First-principles data

According to r2SCAN+rVV10, Sr3AlP3 (space group #62) (for T = 600 K) has a frequency at which the normalised accumulated lattice thermal conductivity reaches 50% of 50 1/cm and a frequency at which the normalised accumulated lattice thermal conductivity reaches 90% of 154 1/cm.